Calculations on Sn4GeS3Te2 in R3m, rhombohedral ((0001) in-plane biaxial strain of +1%) with GGA-PBE yield a volume per atom of 27 Å³ per atom. Calculations on CaSnCd2Se4 in C2/m, monoclinic (under 12 GPa) with GGA-PBE yield a volume per atom of 22 Å³ per atom. Calculations on Sc2PbSnO6 in Pmm2, orthorhombic with GGA-PBE (remark: doubtful) yield a directionally averaged hole effective mass (harmonic mean) of 0.792 m0. Calculations on MnPO4 in Pnma with PBE+U yield a lattice parameter a of 8.612 angstrom, a lattice parameter b of 6.661 angstrom and a length of lattice vector c of 4.817 angstrom. With GGA-PBEsol, we obtain for GeTaCSn in P3m1 (at 6 GPa) a volume change of -5.345 %. With r²SCAN, we obtain for Ti3Mo3Al2C4 in P-3m1, trigonal a lattice parameter a of 3.061 angstrom, a length of lattice vector c of 18.51 angstrom, a mass per unit volume of 5.896 g/cm3, an average nearest-neighbor distance of 2.223 angstrom, a shortest Al–neighbor distance in the first coordination shell of 2.806 angstrom and a longest center-to-vertex distance in the Al coordination polyhedron of 3.061 angstrom. Calculations on HfSnSi2O8 in I-4m2, tetragonal (ε_[001] = -0.5%, uniaxial) with MACE-MPA-0 (machine-learned potential) yield a volume per atom of 11 Å³ per atom. Calculations on InGaNAs in R3m, rhombohedral with GGA-PBE yield a volume per atom of 20 Å³ per atom. With r²SCAN, we obtain for HfZrSe4 in P21/m (-3% uniaxial strain along [100]) a volume per atom of 23 Å³ per atom. With DFT-LDA, we obtain for Ru2CoCu in Pmm2, orthorhombic (remark: doubtful: it includes the strain energy of another functional's geometry) a formation enthalpy of 0.2 eV per atom. Calculations on Zr10Al3As3 in P-62m, hexagonal with GGA-PBE yield a theoretical energy band gap of 0.0 eV. With PET-OMat-S (machine-learned potential), we obtain for NbP in I41md a volume per atom of 16 Å³ per atom. Calculations on K2NiCl4 in P4/mmm, tetragonal with r²SCAN (remark: doubtful) yield a CBM effective mass of 1.52 m0. Calculations on manganous chloride (MnCl2) in C2/m, monoclinic with DFT-LDA yield a maximum local spin moment of 4.419 μ_B. Calculations on Ga3P2As in Cc (-1% biaxial strain in the (001) plane) with GGA-PBEsol yield a directionally averaged hole effective mass (harmonic mean) of 0.178 m0, an E_strained − E_unstrained of 2.654 meV/atom and an average of the two in-plane principal stresses (tension taken as positive) of -1.917 GPa. With r²SCAN, we obtain for calcium disilicide (CaSi2) in P4132, cubic a speed of sound (longitudinal, polycrystalline) of 6.388 km s⁻¹, a speed of sound (shear waves, polycrystal) of 3.149 km s⁻¹ and a Debye temperature from elastic constants of 378.9 K. With rev-vdW-DF2, we obtain for Mo4STe7 in Pm (+3.6% shear strain between [100] and [001]) a theoretical energy band gap of 0.5 eV. Calculations on Zr2CN in P4/mmm, tetragonal (+1.2% shear, axes [110] and [001]) with r²SCAN yield an average nearest-neighbor distance of 2.294 angstrom, a shortest N–neighbor distance in the first coordination shell of 2.289 angstrom and a longest center-to-vertex distance in the N coordination polyhedron of 2.377 angstrom. With GGA-PBEsol, we obtain for Pb2Pd3Ge in R-3m, rhombohedral an electronic density of states near the Fermi level (within about 0.2 eV) of 0.524 states/eV per atom. With rev-vdW-DF2, we obtain for AgCu2Sb in F-43m a volume per atom of 17 Å³ per atom. Calculations on Y6ScInN8 in R-3m, rhombohedral with GGA-PBE yield a theoretical direct band gap of 0.899 eV. Calculations on TiSi6C7 in R3m (-0.75% uniaxial strain along [0001]) with GGA-PBEsol yield a CBM effective mass of 1.06 m0. With PBE+U, we obtain for MgCo2V2O8 in C2/m, monoclinic a volume per atom of 11 Å³ per atom. Calculations on wurtzite CuCl in P63mc (+2% uniaxial strain along [1-100]) with PET-OMat-S+D3(BJ) (machine-learned potential) yield a lowest optical phonon frequency at Γ (imaginary shown as negative) of 28.12 cm-1. With PET-MAD-S 1.6 (machine-learned potential), we obtain for 6H-SiC in P63mc (started as P63mc) (remark: doubtful: it includes the strain energy of another functional's geometry) a formation enthalpy of -0.3 eV per atom. In experiments on SiC (P63mc), the formation enthalpy is -65.2 kJ/mol, or -0.338 eV/atom (6H, 298 K). With HSE06@PBE, we obtain for a two-dimensional structure of CdBiSe2Cl an ionization energy of 6.2 eV. With LDA (VWN), we obtain for Ta3W2Ru5 in P2/m, monoclinic (under 8 GPa) an electronic density of states near the Fermi level (within about 0.2 eV) of 0.620 states/eV per atom. With revPBE, we obtain for NaLiMg2Pd2H6 in P-3m1, trigonal a formation enthalpy of -0.1 eV per atom. Calculations on tungsten digermanide (WGe2) in I4/mmm, tetragonal ((100) in-plane biaxial strain of +1%) with CHGNet 0.3.0 (machine-learned potential) yield a lowest optical phonon frequency at Γ (imaginary shown as negative) of -55.72 cm-1. Calculations on Mn2CoNiSb2 in R3m, rhombohedral ((11-20) in-plane biaxial strain of -1.6%) with MACE-MPA-0 (machine-learned potential) yield a volume per atom of 17 Å³ per atom. With PW91, we obtain for NiCu in C2/m, monoclinic (+3.6% shear, axes [001] and [010]) an electronic density of states near the Fermi level (within about 0.2 eV) of 1.082 states/eV per atom, a Fermi velocity averaged over the Fermi surface of 2.376 10⁵ m/s, a spin polarisation near the Fermi level of -42.36 % and a maximum local spin moment of 0.221 μ_B. With SevenNet-0 (machine-learned potential), we obtain for AuCu5Br6 in P3m1, trigonal a lowest optical phonon frequency at Γ (imaginary shown as negative) of -60.32 cm-1.